With DFT (r2SCAN), we obtain for PdAsS in #31 an occupation n_3p per S atom of 4.5 and a centre of gravity of the occupied S 3p states with respect to the Fermi energy of -4.26 eV.
Calculations on MgIr3Si7 in #167 with DFT (r2SCAN) yield an occupation n_5d per Ir atom of 8.1, a centre of gravity of the occupied Ir 5d states with respect to the Fermi energy of -3.81 eV, an occupation n_3p per Si atom of 2.8 and a centre of gravity of the occupied Si 3p states with respect to the Fermi energy of -4.68 eV.
With DFT (r2SCAN), we obtain for NbCuZnAl in #47 an occupation n_3p per Al atom of 2.5 and a centre of gravity of the occupied Al 3p states with respect to the Fermi energy of -3.26 eV.
Calculations on HfTiZn3 in Cmcm with DFT (r2SCAN) yield an occupation n_5d per Hf atom of 3.7, a centre of gravity of the occupied Hf 5d states with respect to the Fermi energy of -2.03 eV, an occupation n_3d per Ti atom of 3.1, a centre of gravity of the occupied Ti 3d states with respect to the Fermi energy of -1.18 eV, an occupation n_3d per Zn atom of 9.9 and a centre of gravity of the occupied Zn 3d states with respect to the Fermi energy of -7.29 eV.
Calculations on YSb4Te7 in #164 with r2SCAN+rVV10 yield an occupation n_4d per Y atom of 1.9, an occupation n_5s per Sb atom of 1.9, a centre of gravity of the occupied Sb 5s states with respect to the Fermi energy of -9.73 eV, an occupation n_5p per Sb atom of 2.8, an occupation n_5s per Te atom of 1.8 and a centre of gravity of the occupied Te 5s states with respect to the Fermi energy of -12.03 eV.
Calculations on La12Ga5Sn in #71 with DFT (r2SCAN) yield an occupation n_5d per La atom of 2.1, a centre of gravity of the occupied La 5d states with respect to the Fermi energy of -1.19 eV, an occupation n_4f per La atom of 0.1, a centre of gravity of the occupied La 4f states with respect to the Fermi energy of -0.81 eV, an occupation n_4s per Ga atom of 1.1 and a centre of gravity of the occupied Ga 4s states with respect to the Fermi energy of -5.78 eV.
With r2SCAN+U, we obtain for LaMnPoO6 in #15 an occupation n_6p per Po atom of 1.3, a centroid of the occupied Po 6p PDOS (E_VBM = 0) of -5.84 eV, an occupation n_2p per O atom of 4.9 and a centroid of the occupied O 2p PDOS (E_VBM = 0) of -3.27 eV.
With DFT (r2SCAN), we obtain for Y5Os4Si14 in P21/c an occupation n_4d per Y atom of 2.2, a centre of gravity of the occupied Y 4d states with respect to the Fermi energy of -2.90 eV, an occupation n_5d per Os atom of 7.3, a centre of gravity of the occupied Os 5d states with respect to the Fermi energy of -3.00 eV, an occupation n_3p per Si atom of 2.8 and a centre of gravity of the occupied Si 3p states with respect to the Fermi energy of -3.63 eV.
With DFT (r2SCAN), we obtain for La2YRu in #62 an occupation n_4d per Ru atom of 7.4 and a centre of gravity of the occupied Ru 4d states with respect to the Fermi energy of -2.07 eV.
With DFT (r2SCAN), we obtain for Sc6Ru5Rh in #71 an occupation n_3d per Sc atom of 1.8, a centre of gravity of the occupied Sc 3d states with respect to the Fermi energy of -1.88 eV, an occupation n_4d per Ru atom of 7.6, a centre of gravity of the occupied Ru 4d states with respect to the Fermi energy of -1.66 eV, an occupation n_4d per Rh atom of 8.4 and a centre of gravity of the occupied Rh 4d states with respect to the Fermi energy of -2.42 eV.
Calculations on LiCuZrTe3 in #12 with r2SCAN+rVV10 yield an occupation n_5p per Te atom of 4.6 and a centroid of the occupied Te 5p PDOS (E_VBM = 0) of -2.86 eV.
With r2SCAN+rVV10, we obtain for Sr2CdP2 in #36 an occupation n_4d per Cd atom of 10, a centroid of the occupied Cd 4d PDOS (E_VBM = 0) of -8.59 eV, an occupation n_3p per P atom of 4.8 and a centroid of the occupied P 3p PDOS (E_VBM = 0) of -1.58 eV.